Benchmark for NH4ClO3 (R3m)

Density. In the lab it is 1.91 g/cm³ (trigonal). Calculations give 1.99 g/cm³ with r²SCAN+D4.